{"compound": "interstitial Ru in amorphous SrTiO3", "system": "charge +2, mean over cells' lowest sites", "method": "r²SCAN", "remark": "this method missed its lab check; a learned potential made the glass", "d_NN of Ru [Å]": 2.00}